wurtzite InAs in P63mc, Si substituting for In, 1 in 18 / r2SCAN / unit-cell edge length a: 4.311 angstrom / unit cell dimension c: 7.018 angstrom / avg. dopant–NN distance (4 neighbors): 2.426 angstrom / relative change in mean atomic volume: -0.837 %
Cu4Zn3 in R-3, No. 148 / optB88-vdW / near-Fermi-level density of states (DOS, window half-width ≈ 0.4 eV): 0.256 states/eV per atom
(110)-oriented Cl6HgK2Mn surface in P-1, No. 2, 3.6 Å thin film / GAM (remark: not the ground state) / magnetic moment: 0.50 Bohr magnetons per atom
Ir7Zn in Fm-3m, neutral Ir-on-Zn antisite, 32-atom cell / r2SCAN (remark: doubtful) / near-Fermi-level density of states (DOS, window half-width ≈ 0.4 eV): 0.803 states/eV per atom
orthorhombic BaO3Ti, Lu at the Ba position (Lu_Ba), 25% Lu doping / vdW-DF-C09 (remark: doubtful) / total spin moment m_s of the cell: 0.005 μ_B / largest single-site spin moment (m_max): 0.001 μ_B
Mo2S6Sn in P3m1, No. 156, vanadium at the Mo position (site 1 of 2), on 1 of 8 sublattice sites / MACE-MPA-0 (machine-learned potential) (remark: doubtful: it includes the strain energy of another functional's geometry) / substitution energy: 0.24 eV
Sr2Ni2As2N in C2/m, (010) surface, 5.9 Å film / HSEsol / near-Fermi-level density of states (DOS, window half-width ≈ 0.2 eV): 0.407 states/eV per atom
Cr2MgTe4 in Fd-3m, No. 227, neutral Cu in an interstitial position (Cu_i), pure-element reservoirs, 28-atom supercell / HSE06 (remark: doubtful: it includes the strain energy of another functional's geometry) / E_form: 0.57 eV
CuInMg2S4 in I-42m, No. 121 / PBEsol / average electron effective mass: 0.18 m_e
MoRhZr2 in P4/mmm, No. 123 / PBEsol / near-Fermi-level density of states (DOS, window half-width ≈ 0.4 eV): 0.808 states/eV per atom
(100)-oriented CaFeGe2Mn surface in I-4m2, No. 119, 7.7 Å thin film / HSE06 (remark: doubtful) / E_vac − E_F: 3.83 eV
ordered Ta0.375Nb0.625As0.375P0.625 in P1, No. 1, Bi at the P position (Bi_P) (next to 6 Nb), on 1 of 10 sublattice sites / HSE06 (remark: doubtful: it includes the strain energy of another functional's geometry) / substitution energy: 3.92 eV
Ga2La3Ni4 in C2/m, No. 12 / PBEsol / unit-cell edge length a: 10.09 angstrom / b: 4.179 angstrom / unit cell dimension c: 8.150 angstrom / density: 7.725 g cm⁻³ / mean nearest-neighbor separation: 2.572 angstrom / lattice angle β of the conventional cell: 98.44 degrees
(11-20)-oriented AgAu2Ga2Sc surface in P-3m1, No. 164, 6.7 Å thin film / LDA / E_vac − E_F: 4.84 eV
ordered In0.5Ga0.5As in Pmm2, No. 25, neutral Ga vacancy defect (Vac_Ga) (site 1 of 2), pure-element reservoirs, 24-atom supercell / PET-OMat-S (machine-learned potential) / E_form: 2.99 eV
AgAl4 in C2/m, No. 12, Ge at the Al position (Ge_Al), on 1 of 24 sublattice sites / PBEsol / substitution energy: 0.32 eV
ordered Sn0.5Si1.5GeC in Fmm2, No. 42 / LDA (remark: doubtful: it includes the strain energy of another functional's geometry) / formation enthalpy: 0.37 eV/atom
Ag3AsSe4 in Pmn21, No. 31 / PBEsol / G_VRH: 9.99 GPa / Young's modulus E in the Hill approximation: 27.74 GPa / isotropic Poisson ratio (VRH): 0.389 / speed of sound (longitudinal, polycrystalline): 2.994 km/s / transverse sound velocity v_t of the polycrystalline aggregate: 1.275 km/s / Debye temperature from elastic constants: 148.5 K
Cd3Pb4SSe4Te2 in Cm, No. 8 / MS-B86bl (remark: doubtful: it includes the strain energy of another functional's geometry) / alloy formation enthalpy from the Cm parent compounds Pb4Cd3S3Se4 and Pb4Cd3Te3Se4: 5.883 meV per atom
ordered Sn0.375Ge0.625 in P-4m2, No. 115 / HSE06 / near-Fermi-level density of states (DOS, window half-width ≈ 0.4 eV): 0.036 states/eV per atom
Cu3Pt3Ti2 in R32, No. 155 / PBEsol / near-Fermi-level density of states (DOS, window half-width ≈ 0.2 eV): 0.425 states/eV per atom / G_VRH: 61.75 GPa / Young's modulus E in the Hill approximation: 166.7 GPa / c11: 256.9 GPa / c12: 122.3 GPa / c13: 153.3 GPa
SeV in Pnma, No. 62 / MS-B86bl (remark: doubtful: it includes the strain energy of another functional's geometry) / formation enthalpy: -0.55 eV/atom
IrIn in C2/m, (100) surface, 12.0 Å film / PBEsol / near-Fermi-level density of states (DOS, window half-width ≈ 0.2 eV): 0.632 states/eV per atom
IrNiCu2 in P4mm, (110) surface, 7.4 Å film / r2SCAN / E_vac − E_F: 4.95 eV